4-atom tungsten nucleus on the clean TiN(100) surface, not reacted with the substrate; RPBE (remark: the same calculation in r2SCAN+rVV10 missed its lab check); energy of the heaped or upright form less the flat-lying form 1.65 eV
SiClF3(ads) on Mo3Si(110) with Si termination; optB88-vdW//rev-vdW-DF2 (remark: the same calculation in rev-vdW-DF2 missed its lab check on binding energies); harmonic free energy of adsorption at 10 Pa (200 °C) 0.79 eV; harmonic free energy of adsorption at 10 Pa (300 °C) 1.02 eV; harmonic free energy of adsorption at 10 Pa (400 °C) 1.24 eV
a-SiO2 functionalized with OH at 4.1 groups/nm², N atom (in C12H31MoN4; bonded to H, 2 C and Mo) of reacted Mo(NtBu)2(NMe2)2 (turned into C12H31MoN4 (with H from the slab, on O)), θ = 0.34 nm⁻²; r2SCAN on r2SCAN+rVV10 geometries (remark: one small patch, and a learned potential made the glass; the surface is metastable, as it has a lower form; other products may be lower); Bader charge of N (ground state) -1.14 e; Bader charge of N (with the core hole, counting its charge) -1.20 e; adsorbate's gain of Bader electrons with the core hole (which overstates the charge transfer) 0.05
H-covered 4H-SiC(000-1) with bilayer steps, apart from the reacting sites, reaction SiCl4(g) → SiCl3* + Cl* (dissociative adsorption; SiCl3 goes to the C atom and Cl to the Si atom) at an atom of a step's edge and the lower terrace's nearest (bare Si and bare C), 2.62 nm² supercell; RPBE//r2SCAN+rVV10 (remark: r2SCAN+rVV10 missed its lab check on barriers); activation barrier (from the adsorbed state) 0.80 eV; transition-state energy (relative to the separated reactants) 1.04 eV; reverse barrier 0.57 eV; overall barrier (largest rise from any state to a later one) 1.04 eV
gas-phase dissociative electron attachment e⁻ + MgH(NEtMe) → MgH⁻ + NEtMe; r2SCAN-D4//ωB97X-D3(BJ) (remark: not checked against measurements); thermochemical threshold energy at 0 K 1.99 eV
isolated system of one neutral oxygen atom and one neutral potassium atom, lowest electronic state found, classical scattering, repulsive part of the potential, vs. center-of-mass energy; scalar-relativistic LDA (remark: not checked against measurements); momentum-transfer cross section (at 100 eV) 2.04 Å²; momentum-transfer cross section (at 300 eV) 1.21 Å²; momentum-transfer cross section (at 1000 eV) 0.543 Å²; momentum-transfer cross section (at 3000 eV) 0.215 Å²
SiO2 on relaxed Si0.25Ge0.75(001), Si atom (bonded to 4 O at 1.61 to 1.64 Å; 1.4 Å into the amorphous SiO2 from the interface) in a stack; HSE06 (remark: one small model of the interface; the alloy is an ordered stand-in); intrinsic-atomic-orbital (IAO) charge of Si (ground state) 1.80 e
fragmentation pathway [RuOBr2]⁺ → RuBr2 + [O]⁺ (gas phase); ωB97M-V//ωB97X-D3(BJ) (remark: not checked against measurements); dissociation energy at 0 K 8.26 eV
Al0.25Ga0.75N coherently grown on (0001)-oriented GaN, Ga atom (bonded to 4 N at 1.89 to 2.34 Å and 1 H at 1.94 Å; bonded to the added H; 3.4 Å into the Al0.25Ga0.75N from the interface at the Ga face (0001) of GaN) at interstitial H (charge +1; 5.4 Å into the Al0.25Ga0.75N from the interface at the Ga face (0001) of GaN) in a stack; PBEsol ΔSCF on HSE06 geometries (remark: atoms' shifts narrowly missed their lab check; one small model of the interface; the alloy is an ordered stand-in); core-level Ga 2p binding-energy shift (relative to the same atom without the defect) 1.02 eV; initial-state part of the Ga 2p shift (relative to the same atom without the defect) 1.17 eV; final-state (screening) part of the Ga 2p shift (relative to the same atom without the defect) -0.15 eV
bare amorphous InGaZnO4, F atom (in C5HF6O2; bonded to C; one of 6 alike) of reacted hexafluoroacetylacetone (enol) (split into C5HF6O2 (on In and Zn) and H (on O)), coverage 0.86 per nm²; HSE06 ΔSCF on r2SCAN+rVV10 geometries (remark: its lab check passed, but had no case like this; one small patch, and a learned potential made the glass; other products may be lower); core-level F 1s binding energy (from the vacuum level of the adsorbate-free surface, calibrated to one measured line) 693.89 eV
cyclo[CH2CH2CH2CH2CH] adsorbed on Ni/Si-terminated NiSi(010) (axes b < a < c); rev-vdW-DF2; shortest bond from adsorbate C to surface Si 1.92 Å; longest C-C bond length within the adsorbate 1.56 Å
gas-phase dissociative attachment (e + ZnCl(O2CH) → O2CH⁻ + ZnCl); ωB97M-V//ωB97X-D3(BJ) (remark: not checked against measurements); thermochemical threshold energy at 0 K 0.96 eV
Al3YN4 [Cm], point defect La_Al, ordered alloy, Wyckoff position 2a, coordinated by 4 N at an average distance of 1.96 Å; HSE06 (remark: this charge state isn't settled); distance from the La atom to its nearest neighbour, N (charge +1) 2.30 Å; displacement of the La atom from the lattice site (charge +1) 0.33 Å; distance from the La atom to its nearest neighbour, N (charge 0) 2.31 Å; displacement of the La atom from the lattice site (charge 0) 0.04 Å
amorphous In-Ga-Zn oxide (In:Ga:Zn = 2:1:3), O atom (neighbours Ga at 1.81 Å (which has 3 O), Ga at 1.88 Å (5 O), In at 2.12 Å (5 O); 2.1 Å from the defect) at an O vacancy holding one H (charge -1; as H on metal; the missing O was bonded to 1 In, 2 Ga and 1 Zn; nearest metals Ga at 1.3 Å, In at 1.7 Å, Zn at 2.7 Å, Ga at 3.1 Å and Zn at 3.3 Å); HSE06 ΔSCF on r2SCAN geometries (remark: not checked against measurements; a learned potential made the glass; metals trap two of the electrons, and in HSE06 such forms are almost never as stable as charge +1; without the cell's charged background, about 0.2 eV higher per unit of positive charge); core-level O 1s binding-energy shift (relative to its element's mean in the defect-free film) -0.15 eV
gas-phase dissociative electron attachment e⁻ + SiMe3(dmae) → SiMe2(dmae)⁻ + CH3, dmae: 2-dimethylaminoethoxo; PBE0-D3(BJ)//ωB97X-D3(BJ) (remark: not checked against measurements); thermochemical threshold energy at 0 K 2.96 eV
gas-phase dissociative ionization e⁻ + InF3(thf) → InF3 + THF⁺ + 2 e⁻, thf: tetrahydrofuran; B2GP-PLYP-D3(BJ)//ωB97X-D3(BJ) (remark: not checked against measurements); thermochemical threshold energy at 0 K 10.73 eV
CCN(ads) on Al3Ta(110) with Al termination; rev-vdW-DF2 (remark: this method missed its lab check); formation energy (against CH4(g), NH3(g) and H2(g)) 3.61 eV
Ta2O5 (amorphous, surface OH: 4.7 nm⁻²), band of the bend of OH bonded to two Ta (the higher in wavenumber of 2 such; one mode per cell), 1.3 nm² surface cell; r2SCAN+rVV10 (remark: such values missed their lab check in r2SCAN+rVV10; one small patch, and a learned potential made the glass); harmonic wavenumber 963 cm-1; harmonic wavenumber with D in place of H 728 cm-1
one Mo atom on free-standing monolayer 1T-TiS2 with one S vacancy in the upper face, where it lands from above, in a periodic sheet of 47 atoms; r2SCAN+rVV10; work function (on the atom's side) 5.40 eV
surface reaction RhH(PF3)3_ads → RhH(PF3)2_ads + PF3_ads at the Al/Rh-terminated (110) surface of RhAl; harmonic transition-state theory on RPBE//rev-vdW-DF2; log10 of the forward rate constant in s⁻¹ (200 °C) 6.0; log10 of the forward rate constant in s⁻¹ (300 °C) 7.3; log10 of the forward rate constant in s⁻¹ (400 °C) 8.2; log10 of the backward rate constant in s⁻¹ (300 °C, per site at unit coverages) -0.5
CH3CCHC adsorbed on Co(0001); RPBE//rev-vdW-DF2 (remark: the same calculation in rev-vdW-DF2 missed its lab check); formation energy (against CH4(g) and H2(g)) 5.62 eV
amorphous indium gallium zinc oxide with an atomic ratio of In:Ga:Zn = 1:3:2, O atom (bonded to 1 Ga and 2 Zn at 1.81 to 1.92 Å), undefected host, quenched structure no. 5; r2SCAN (remark: such values missed their lab check; a learned potential made the glass); quadrupole coupling C_Q of ¹⁷O 3.77 MHz; field-gradient asymmetry η 0.68
ScAl7N8 [Cm], Si on N's site, an ordered alloy, on the 2a site with 4 Al neighbours at a mean 1.94 Å; r2SCAN with HSE06 band edges (remark: this method missed its lab check); highest stable charge 5 e; lowest stable charge -1 e
Ag4Lu [I4/m], after r2SCAN structural relaxation; r2SCAN + SOC + Boltzmann transport with a constant mean free path (remark: not checked against measurements); transverse orbital magnetoresistance Δρ/ρ (averaged over three axes, with field times mean free path at 100 T nm) 1.1 %; transverse orbital magnetoresistance Δρ/ρ (averaged over three axes, with field times mean free path at 1000 T nm) 32 %; longitudinal orbital magnetoresistance Δρ/ρ (averaged over three axes, with field times mean free path at 100 T nm) 0.70 %; longitudinal orbital magnetoresistance Δρ/ρ (averaged over three axes, with field times mean free path at 1000 T nm) 19 %